r2SCAN run on a-InGaZnO4 (cooling rate 270 K/ps), O atom (bonded to 3 In and 1 Zn; 3.30 Å from the defect) at interstitial H (charge -1; as a hydroxyl; nearest metals Zn at 2.3 Å, In at 2.5 Å, In at 2.6 Å, In at 2.7 Å and In at 2.9 Å) (remark: not checked against measurements; a learned potential made the glass; metals trap two of the electrons, and in HSE06 such forms are almost never as stable as charge +1; without the cell's charged background, about 0.2 eV higher per unit of positive charge; with the core hole its sign may differ) finished: initial-state O 1s binding-energy shift (relative to its element's mean in the defect-free film) = 0.68 eV, initial-state O 1s binding-energy shift (relative to the same atom without the defect) = -0.17 eV